Calculated properties

compound & case & functional & remark & result \\
\hline
amorphous HfO2 film surface with an areal OH density of 6.7/nm² & tetrakis(dimethylamido)hafnium adsorbed on a full inhibitor layer of (dimethylamino)dimethyl(3,3,3-trifluoropropyl)silane (bound by SiMe2(C2H4CF3)(NMe2) + H* → SiC5H10F3* + C2H7N; 1.7 per nm²), 1.19 nm² cell & transition-state theory on ωB97M-V//r2SCAN+rVV10 & not checked against measurements; one patch of a glass that a learned potential made; with estimated vibrations & molecular desorption activation energy from the local Arrhenius slope at 250 °C 0.79 eV; log10[k_des,mol (s⁻¹)] at 150 °C 9.7; log10[k_des,mol (s⁻¹)] at 250 °C 11.5; log10[k_des,mol (s⁻¹)] at 350 °C 12.7 \\
amorphous SiO2 film surface with an areal OH density of 4.1/nm² & reaction O-H* + Ru(tmm)(CO)3 → O-Ru(CO)3(tmm·H)* (Ru(tmm)(CO)3 = tricarbonyl(trimethylenemethane)ruthenium) at a full inhibitor layer of phenylphosphonic acid (bound by PhPO3H2 + OH* → PC6H6O3* + H2O; 3.4 per nm²), 1.45 nm² cell & ωB97M-V//r2SCAN+rVV10 & not checked against measurements; a surface atom is drawn up, over an unknown barrier; from a constrained structure, not a true saddle; one patch of a glass that a learned potential made; the slab has a lower form & ΔE‡ relative to the separated reactants 4.04 eV; Ea from the adsorbed state 4.69 eV; change in transition-state energy on inhibition, inhibited minus uninhibited, most favourable site on each surface 3.91 eV \\
clean tungsten (110) surface & reaction Mo(NtBu)2(NMe2)2 → Mo(NtBu)(NMe2)2* + NtBu* (Mo(NtBu)2(NMe2)2 = bis(tert-butylimido)bis(dimethylamido)molybdenum) at a full inhibitor layer of butanethiol (bound by BuSH → C4H9S* + ½ H2; 6.1 per nm²), less one molecule per cell,, 1.48 nm² cell, gas at 10 Pa & transition-state theory on optB88-vdW//r2SCAN+rVV10 & not checked against measurements; a surface atom is drawn up, over an unknown barrier; from a constrained structure, not a true saddle; its electronic state is in doubt; the final products' energy is unknown; the reference layer relaxed to a lower form; with estimated vibrations & log10 of the net rate per site in s⁻¹ at 150 °C, for this reaction in the absence of competing ones -84.7; log10 of the net rate per site in s⁻¹ at 250 °C, for this reaction in the absence of competing ones -69.8; log10 of the net rate per site in s⁻¹ at 350 °C, for this reaction in the absence of competing ones -59.6 \\
clean copper (111) surface & reaction CoCp(CO)2 → Co(CO)2* + C5H5* (CoCp(CO)2 = dicarbonyl(cyclopentadienyl)cobalt), 0.88 nm² cell, gas at 10 Pa & transition-state theory on r2SCAN+rVV10 & this method missed its lab check on sticking probabilities; a lower path may exist; a structure isn't fully relaxed; its electronic state is in doubt; the path was followed in a higher electronic state; the saddle may be that of another motion; with estimated vibrations & log₁₀ of the Arrhenius prefactor for the surface reaction starting from the adsorbed state, in s⁻¹, at 250 °C 13.1; log10[k(250 °C)/s⁻¹] for the adsorbed precursor state reacting 7.3 \\